Computed values

Crystal, Symmetry, System, Method, Result
ThCr2Si2-type ScCo₂Si₂, -, -, r2SCAN meta-GGA, volume 13.4 Å³/atom
AgGa₃As₂S₂, Pmc2₁, -, HSE06 hybrid DFT, magnetic moment 0.00 μB/atom
TlInS₂, R3̄m, "temperature: 600, bands: hse06, carriers: electrons, doping: 19", "AMSET without the carriers' screening of phonons (r2SCAN's bands fitted to HSE06's, with spin-orbit coupling)", mobility of electrons at 600 K by AMSET 24 cm²/(V s); mobility of electrons at 600 K by AMSET along the second-best axis 19 cm²/(V s); share of polar phonons in the pure crystal's scattering of electrons at 600 K 95 %; rate at which polar phonons scatter electrons in the pure crystal at 600 K 221.5 per ps; mobility with 10¹⁹ electrons per cm³ at 600 K by AMSET 23 cm²/(V s); conductivity with 10¹⁹ electrons per cm³ at 600 K by AMSET 37 S/cm
ScMg8N2, P-3m1, -, r2SCAN meta-GGA, resistivity at 300 K 10.4 μΩ cm